Simulation summary

laurionite-type Pb(OH)I, nitrogen substitutional on oxygen / HSE06 / (2+/1+) CTL above the VBM 0.66 eV / (2+/1+) CTL below the CBM 3.03 eV / (1+/1−) CTL above the VBM 0.93 eV / (1+/1−) CTL below the CBM 2.75 eV
TaVTe4 (P2/m) / r2SCAN+rVV10 / net magnetic moment μ 0.0 μ_B/atom
(011) TlPbI<sub>3</sub> surface (Cmcm), I-terminated, with I and I beneath / r2SCAN+rVV10 / isotropic surface stress f (tensile positive) 0.3 N/m
ZrSi<sub>2</sub>O<sub>6</sub> (C2/c), oxygen vacancy, Wyckoff site 8f, x = 0.14, y = 0.5, z = 0.96 / r2SCAN with HSE06 band edges (remark: further charges may be stable) / ZPL energy for hole capture by the -1 charge state 6.25 eV / E<sub>rel</sub> (h⁺ capture at q = -1) 1.32 eV / mean phonon energy ħω for hole capture at q = -1 71 meV / lower limit of the Huang-Rhys parameter for hole capture at q = -1 18.5 / classical barrier for nonradiative hole capture in charge state -1 4.62 eV / PL peak position for radiative hole capture by the -1 charge state 4.93 eV
Ba5Ta4O15 (P-3m1), Ba vacancy, site 1a at 0 0 0 / r2SCAN with HSE06 band edges / FWHM at 300 K of the luminescence from electron capture by a centre of charge -1 0.69 eV
Ag2BeSiSe4 (I-4), (110) surface, ending in half a plane of AgBe over Se, from the bulk band edges / HSE06 / CBM depth below vacuum 3.7 eV
(130) Sc<sub>7</sub>AsS<sub>5</sub> surface (Cmcm), terminated by ScAs (out of Sc<sub>3</sub>As), with 2 Sc (out of Sc<sub>3</sub>As) and 2 S beneath / r2SCAN / change in distance of the outermost As atoms from the slab midplane on relaxation 0.00 angstrom / change in distance of the outermost Sc atoms from the slab midplane on relaxation -0.33 angstrom
beta-SbO<sub>2</sub> (C2/c), oxygen vacancy, 8f site at (0.19, 0.45, 0.68), most favorable growth conditions for the defect / r2SCAN with HSE06 band edges / formation energy ΔE<sub>f</sub> with the Fermi level at the center of the bandgap 1.65 eV
monoclinic HfO<sub>2</sub> (P2<sub>1</sub>/c), sulfur substitutional on oxygen next to a copper interstitial / HSE06 (remark: S_O–Cu_i(+7) may not be converged; the host may rearrange around S_O–Cu_i(+7); a level of S_O–Cu_i may be missing) / complex binding energy (S<sub>O</sub><sup>••••</sup> + Cu<sub>i</sub><sup>•••</sup> -> (S<sub>O</sub>-Cu<sub>i</sub>)<sup>•••••••</sup>, positive means attraction) -1.33 eV
CaV<sub>0.625</sub>Sn<sub>0.375</sub>O<sub>3</sub> (Pnma), statistically disordered mixed crystal / r2SCAN+U / mean nearest-neighbour V–O distance 1.95 angstrom / mean nearest-neighbour Sn–O distance 2.04 angstrom
(001) TiBi<sub>2</sub> surface (Fddd), terminated by 2 Bi, with Bi beneath / r2SCAN / work function φ 4.5 eV
(110) InS surface (Pnnm), S-terminated, with S and In beneath, from the bulk band edges / HSE06 / ionization potential 6.2 eV
YScO<sub>3</sub> (P6<sub>3</sub>cm), neutral scandium vacancy, scandium chemical potential at its upper limit / r2SCAN / formation energy before geometry optimization 14.56 eV / total magnetic moment change ΔM 1 μB
Nd2O2Se (P-3m1), neutral Se vacancy, Se-rich / r2SCAN / formation enthalpy 4.8 eV
AcVGe3 (P63/mmc) / r2SCAN / formation energy -0.6 eV per atom
ZrVS<sub>4</sub> (C2/m) / r2SCAN+rVV10 / net magnetic moment μ 0.2 μ_B/atom
cubic Sc<sub>2</sub>O<sub>3</sub>, nitrogen substitutional on oxygen next to a scandium vacancy / r2SCAN / lowest energy found relative to the nearest-neighbour configuration for defects 3.87 Å apart in charge state -4 -0.79 eV / lowest energy found relative to the nearest-neighbour configuration for defects 4.0 Å apart in charge state -4 -0.69 eV / lowest energy found relative to the nearest-neighbour configuration for defects 4.41 Å apart in charge state -4 -0.73 eV
CuGa<sub>3</sub>As<sub>2</sub>Te<sub>2</sub> (P-4m2), antisite tellurium on the arsenic sublattice / DD-RSH-CAM / (1+/0) CTL above the VBM 1.15 eV / (1+/0) CTL below the CBM 0.00 eV
Al<sub>2</sub>O<sub>3</sub>, Sb<sub>i</sub> diffusion, corundum, charge state -1 / CCSD(T) embedded in RPA+ (remark: In r2SCAN a form with the displaced host atom further from the guest, or the host further rearranged, lies up to 0.2 eV below the lowest compact form; this method missed its lab check) / activation energy for 3D migration 1.11 eV
hcp Au (P63/mmc), (10-10) surface, ending in Au over Au / r2SCAN / γ<sub>surf</sub> 0.9 J/m² [observed: Au (Fm-3m): mean surface energy = 1.41 J/m² (at melting point, in vacuum, zero creep)]
CuAu-ordered GaSb<sub>0.5</sub>As<sub>0.5</sub> (P-4m2), hydrogen interstitial, at the chemical potential limit most favorable to the defect / r2SCAN+rVV10 with HSE06 band edges / formation energy ΔE<sub>f</sub> with the Fermi level at the center of the bandgap 1.87 eV
Y2Cr2C3 (C2/m), neutral Y vacancy, Y-rich / r2SCAN / formation enthalpy 3.8 eV
(001) La<sub>3</sub>NbO<sub>7</sub> surface (Cmcm), terminated by 2 O, with LaNb beneath, from the bulk band edges / HSE06 / ionization potential 6.7 eV
SrMg<sub>2</sub>As<sub>2</sub> (P-3m1), dysprosium substitutional on strontium, at the chemical potential limit most favorable to the defect / r2SCAN+rVV10 with HSE06 band edges (remark: further charges may be stable) / formation energy ΔE<sub>f</sub> with the Fermi level at the center of the bandgap 0.07 eV